{"compound": "3C-carborundum", "system": "substitutional rhodium impurity at the silicon site, 3C polytype, charge 0, spin 1/2, about C3v symmetry, nucleus: C with 4 Si at 1.88 to 1.89 Å, 4.78 Å from the atom with the most spin, mean of 3 alike", "method": "r2SCAN on HSE06 geometries", "remark": "in a test radical the isotropic part was over 25% off the all-electron value", "isotropic ¹³C hyperfine coupling constant [MHz]": 23.5, "anisotropic ¹³C HFC A_aniso (A∥ = A_iso + 2A_aniso) [MHz]": 0.96}